| formula | system | functional | remark | result |
|---|---|---|---|---|
| low-density a-InGaZnO4 model with ρ = 5.53 g·cm⁻³ | O atom (bonded to 1 In, 1 Ga and 2 Zn; 3.13 Å from the defect) at an O vacancy (charge +2; the missing O was bonded to 3 In and 1 Zn; nearest metals In at 2.2 Å, In at 2.4 Å, In at 2.8 Å, In at 3.3 Å and Zn at 3.5 Å) | HSE06 on r2SCAN geometries | such values missed their lab check; a learned potential made the glass; includes a lasting rearrangement of the glass | ¹⁷O quadrupolar coupling constant C_Q 4.42 MHz |
| Si3N4(0001) (β phase, OH: 6.0 nm⁻², NH: 6.0 nm⁻²) | C atom (in C8H25HfN4; bonded to 3 H and N; C-N 1.44 Å; one of 6 alike) of reacted Hf(NMe2)4 (turned into C8H25HfN4 (with H from the slab, on O)), coverage 0.67 per nm² | r2SCAN ΔSCF on r2SCAN+rVV10 geometries | its lab check passed, but had no case like this; the surface is metastable, as it has a lower form; other products may be lower | C 1s core ionization energy (relative to the vacuum level of the surface with no adsorbate, calibrated using one experimental peak) 290.69 eV |